Calculated properties

Compound & Space group & Case & Theory & Remark & Result \\
\hline
alpha-cristobalite SiO2 (101) surface carrying 4.9 × 10¹⁴ single silanols/cm² & - & band of the C-C stretch of CH3 bonded to C (mixed with the antisymmetric N-C stretch of CH2 bonded to C and N; the highest in wavenumber of 3 such; one mode per cell) at the reacting site after the step O-H* + SiMe3(NEt2) → O-SiMe2(NEt2)* + CH4, 1.6 nm² cell & rev-vdW-DF2 & such values missed their lab check in r2SCAN+rVV10; the product may have lower forms & harmonic normal-mode frequency 1050 1/cm \\
β-phase Si3N4 (0001) surface with areal densities of 6.0 NH2/nm² and 6.0 NH/nm² & - & band of the N-H stretch of NH bonded to Hf and Si (one mode per cell) at the reacting site after the step N-H* + N-HfCl3* → (N)2HfCl2* + HCl (earlier: HfCl4 binds at N-H and loses Cl as HCl), 1.5 nm² cell & r2SCAN+rVV10 & such values missed their lab check in r2SCAN+rVV10; the product may have lower forms & harmonic normal-mode frequency 3446 1/cm; Morse estimate of the anharmonic vibrational wave number 3288 1/cm; harmonic frequency of the deuterated isotopologue (D replacing H) 2516 1/cm \\
HfZrO4 (HZO) & Pc, no. 7 & C(O)–C(O), polar orthorhombic phase, Hf and Zr in alternate (001) planes, charge +4, at a 4-fold site of O, C1 symmetry, local vibrational mode: the 3rd highest of 4 & r2SCAN & its lab check passed, but had no case like this; the structure may be metastable in r2SCAN & mode frequency (harmonic) 938 1/cm; harmonic frequency with both ¹²C atoms of the defect replaced by ¹³C 925 1/cm \\
a-InGaZnO4 (6.9 OH/nm²) & - & band of the bend of OH bonded to Ga (one mode per cell) at the reacting site after the step O-H* + Si(OEt)4 → O-Si(OEt)3* + EtOH, 1.2 nm² cell & r2SCAN+rVV10 & such values missed their lab check in r2SCAN+rVV10; one small patch, and a learned potential made the glass; the product may have lower forms & harmonic normal-mode frequency 985 1/cm; harmonic frequency of the deuterated isotopologue (D replacing H) 714 1/cm \\